Computed values

r²SCAN+rVV10 gives Cs3RbCl4 (Cmmm) (remark: without LO-TO splitting) a maximum zone-center phonon frequency (no LO-TO splitting) of 149 1/cm. DFT-HSE06 gives conduction electrons in cuspidine-type La4Ga2O9 a Seebeck coefficient (1e+18 cm⁻³ doping, 300 K) of -407 uV/K, a Seebeck coefficient (1e+19 cm⁻³ doping, 300 K) of -216 uV/K and a Seebeck coefficient (1e+20 cm⁻³ doping, 300 K) of -74 uV/K. DFT-r2SCAN gives Ho3PON4 (I4/mcm) (remark: 4f levels left out) a theoretical min. direct gap of 2.29 eV. r²SCAN + spin-orbit coupling predicts that BaSr2As2 (P-3m1) has an undoped Seebeck coefficient at 900 K in the density-of-states scattering model of -928 uV/K. DFT-r2SCAN gives chalcopyrite AgGaS2 (I-42d) an ε(0) of 9.0. Experiment gives AgGaS2 (I-42d) a static permittivity of 8.37 (chalcopyrite). DFT-r2SCAN predicts that NaAlSi3O8 (P-1) (at 300 K) has an intragranular κ_lat along the a axis (grain size 100 nm) of 2.0 W/m·K, a b-axis κ_ph within one 100 nm crystallite of 1.9 W/m·K and a phonon thermal conductivity in the c direction inside one 100 nm grain of 1.7 W/m·K. r²SCAN + spin-orbit coupling gives conduction electrons in LaRhTeO6 (P-31c) a peak relaxation-time-normalized power factor at room temperature of 17 ×10¹⁰ W/(m K² s), a peak relaxation-time-normalized power factor at 600 K of 23 ×10¹⁰ W/(m K² s) and a peak relaxation-time-normalized power factor at 900 K of 23 ×10¹⁰ W/(m K² s). r²SCAN and HSE06 predicts that AgCuGaF6 (C2/c) has a frequency of the highest polar LO mode of 576 1/cm. r²SCAN+rVV10 gives AgC6F5 (Cmcm) (remark: without LO-TO splitting) a maximum zone-center phonon frequency (no LO-TO splitting) of 1644 1/cm. DFT-HSE06 gives Mg6ZrO8 (Fm-3m) an electronic contribution to the dielectric constant of 3.13, an index of refraction of 1.77, an optical birefringence of 0.000, a below-gap reflectance of 0.077 and an electronic contribution to the polarizability of 15.6 Å³ per formula unit. DFT-r2SCAN gives MgGaRhO4 (Imma) a frequency of the highest polar LO mode of 739 1/cm. DFT-HSE06 gives Cu3Fe(PO4)4 (Pm) an electronic contribution to the dielectric constant of 4.56, an index of refraction of 2.14, an optical birefringence of 0.709, a below-gap reflectance of 0.131 and an electronic contribution to the polarizability of 38.5 Å³ per formula unit.